{"formula": "Li2FeSiO4", "sg": "I-4", "xc": "r2SCAN+U", "largest atomic moment [μB]": 3.32, "magnetisation [T]": 0.00, "lead of parallel spins over the best other order [meV per magnetic atom]": -2.6}
{"formula": "FeCo2LiS4", "sg": "I-4, No. 82", "xc": "r2SCAN", "largest atomic moment [μB]": 3.43, "magnetisation [T]": 0.08, "lead of parallel spins over the best other order [meV per magnetic atom]": -316}
{"formula": "MnBiTeO6", "sg": "C2/c, No. 15", "xc": "r2SCAN+U", "remark": "the magnetic order is undecided", "largest atomic moment [μB]": 3.37, "magnetisation [T]": 0.40, "lead of parallel spins over the best other order [meV per magnetic atom]": 0.0}
{"formula": "AgMnTeO6", "sg": "C2", "xc": "PBE", "largest atomic moment [μB]": 2.16, "magnetisation [T]": 0.21, "size of the spin polarisation at Fermi level [%]": 66, "lead of parallel spins over the best other order [meV per magnetic atom]": 23.8}
{"formula": "Co3B2O6 kotoite", "xc": "r2SCAN+U+rVV10", "largest atomic moment [μB]": 2.62, "magnetisation [T]": 0.00, "lead of parallel spins over the best other order [meV per magnetic atom]": -7}
{"formula": "Fe4Tl3F13", "sg": "I4/mmm, No. 139", "xc": "r2SCAN", "largest atomic moment [μB]": 3.66, "size of the spin polarisation at Fermi level [%]": 0.0, "lead of parallel spins over the best other order [meV per magnetic atom]": -12.9}
{"formula": "VOBrF", "sg": "P4mm", "xc": "r2SCAN+U", "largest atomic moment [μB]": 0.75, "magnetisation [T]": 0.00, "lead of parallel spins over the best other order [meV per magnetic atom]": -11}
{"formula": "CmTlPb2Po4", "sg": "I-4m2", "xc": "r2SCAN", "largest atomic moment [μB]": 6.90, "magnetisation [T]": 0.00, "lead of parallel spins over the best other order [meV per magnetic atom]": -3.8}
{"formula": "FeTa4P", "sg": "P4/mcc, No. 124", "xc": "r2SCAN", "remark": "the magnetic order is undecided", "largest atomic moment [μB]": 1.39, "magnetisation [T]": 0.00, "size of the spin polarisation at Fermi level [%]": 0.0, "lead of parallel spins over the best other order [meV per magnetic atom]": -2}
{"formula": "Ni2MnVSb2", "sg": "I-42d, No. 122", "xc": "r2SCAN+rVV10", "largest atomic moment [μB]": 3.94, "magnetisation [T]": 0.70, "size of the spin polarisation at Fermi level [%]": 99, "lead of parallel spins over the best other order [meV per magnetic atom]": 59}
{"formula": "Co2PO5H", "sg": "Cc, No. 9", "xc": "r2SCAN+U", "largest atomic moment [μB]": 2.61, "magnetisation [T]": 0.00, "lead of parallel spins over the best other order [meV per magnetic atom]": -13}
{"formula": "CrAlO3", "sg": "R3c, No. 161", "xc": "PBE", "largest atomic moment [μB]": 2.42, "magnetisation [T]": 0.75, "lead of parallel spins over the best other order [meV per magnetic atom]": 11}